Computed values

[Hg(C3H4N2)2(H2O)3]²⁺ complex in water, square pyramidal, singlet, ligand bound by 2 ring N, protonated at ring N ×2; ligand, in any protonation state: imidazole / B3LYP-D4/C-PCM with 12 explicit outer waters / average distance between Hg and the coordinating ring N of the ligand: 2.075 Å / Hg–water bond distance (avg.): 2.723 Å / number of hydrogen bonds accepted from the solute by outer-shell water molecules: 7 / H-bond count with outer waters (solute as acceptor): 2